First-principles data

Cs2TeO3 (P-3m1) by HSE06 => calculated band-gap energy 4.67 eV
Ni2Ga2O5 (Cmcm) by r²SCAN+U => calculated band-gap energy 1.75 eV